Calculated properties

1. Ge(110), with one H on each top Ge atom, etch step (*Ge)GeF3 → *GeF + GeF2(g) (GeF2 leaving; once the site has reacted with 2 HF), 1.36 nm² cell: transition-state theory on HSE06-D3(BJ)//r²SCAN+rVV10 with a ωB97M-V cluster correction (remark: r2SCAN+rVV10 missed its lab check on barriers) log (base 10) of the elementary rate constant for barrier crossing, in 1/s, at a temperature of 25 °C 1.5, log (base 10) of the elementary rate constant for barrier crossing, in 1/s, at a temperature of 250 °C 6.6, log (base 10) of the elementary rate constant for barrier crossing, in 1/s, at a temperature of 600 °C 9.3
2. OH-terminated α-cristobalite SiO2(101) with 4.9 OH nm⁻² as single silanols, reaction O-Ta(NMe2)4* → O-Ta(NMe2)2(NMeCH2)* + HNMe2 (hydrogen transfer between ligands; following O-H* + Ta(NMe2)5 → O-Ta(NMe2)4* + HNMe2; the grafted Ta is bonded to one O of the surface), 1.63 nm² supercell: transition-state theory on RPBE//r²SCAN+rVV10 (remark: not checked against measurements; a lower path may exist) decimal log of the per-second rate constant for surmounting the reaction barrier at 100 °C -5.0, decimal log of the per-second rate constant for surmounting the reaction barrier at 200 °C -1.2, decimal log of the per-second rate constant for surmounting the reaction barrier at 300 °C 1.3, decimal log of the per-second rate constant for surmounting the reaction barrier at 400 °C 3.0
3. β-Si3N4(0001) functionalized with 6.0 NH2 and 6.0 NH per square nanometer, reaction N-H* + N-InMe2* → (N)2InMe* + CH4 (later ligand exchange; following N-H* + InMe3 → N-InMe2* + CH4; the grafted In is bonded to one N and two NH2 of the surface), 1.50 nm² supercell: transition-state theory on HSE06-D3(BJ)//r²SCAN+rVV10 (remark: r2SCAN+rVV10 missed its lab check on barriers) decimal log of the per-second rate constant for surmounting the reaction barrier at 100 °C -3.8, decimal log of the per-second rate constant for surmounting the reaction barrier at 200 °C -0.3, decimal log of the per-second rate constant for surmounting the reaction barrier at 300 °C 2.0, decimal log of the per-second rate constant for surmounting the reaction barrier at 400 °C 3.6
4. (111)-oriented Si surface capped with H atoms, reaction SnCl2(g) + H* → SnHCl2* (insertion in a surface bond) at a surface Si atom, 1.15 nm² supercell: transition-state theory on r²SCAN+rVV10 (remark: not checked against measurements) log10(k/s⁻¹) from the adsorbed state at 800 °C 5.6, log10(k/s⁻¹) from the adsorbed state at 1000 °C 6.6
5. hydroxylated α-Al2O3(0001), with 15.3 bridging OH per nm², reaction O-AlH2(NEtMe2)* + H2O → O-AlH(OH)(NEtMe2)* + H2 (co-reactant's ligand exchange; following O-H* + AlH3(NEtMe2) → O-AlH2(NEtMe2)* + H2; the grafted Al is bonded to one O and one OH of the surface), 1.37 nm² cell: transition-state theory on ωB97M-V//r²SCAN+rVV10 (remark: r2SCAN+rVV10 missed its lab check on barriers; other bonds change too) log10(k/s⁻¹) from the adsorbed state at 300 °C 7.0, log10(k/s⁻¹) from the adsorbed state at 400 °C 7.9
6. otherwise saturated H/Si(001)-(2×1) surface, reaction Ga(CH3)2* + H* → GaCH3* + CH4(g) (elimination from an adsorbed fragment; the group's CH3 leaves with the other site's H) at the two atoms of one dimer (Ge-Ga(CH3)2 and Ge-H), 2.36 nm² supercell: transition-state theory on r²SCAN+rVV10 (remark: not checked against measurements) decimal log of the per-second rate constant for surmounting the reaction barrier at 400 °C 0.1, decimal log of the per-second rate constant for surmounting the reaction barrier at 600 °C 2.9, decimal log of the per-second rate constant for surmounting the reaction barrier at 800 °C 4.7, decimal log of the per-second rate constant for surmounting the reaction barrier at 1000 °C 5.9